CuIn4AuSn4 (No. 5) by DFT (PBEsol) → V/N 23.6 A^3/atom
bct elemental tin (No. 139), ε_biax = -1.2% in the (110) plane by DFT (PBEsol) → density of electronic states g(E) within roughly 0.2 eV on either side of the Fermi level 0.515 states/eV per atom, mean Fermi velocity ⟨v_F⟩ 15.55 10⁵ m/s, average in-plane stress (σ_xx + σ_yy)/2 (tensile > 0) -0.970 GPa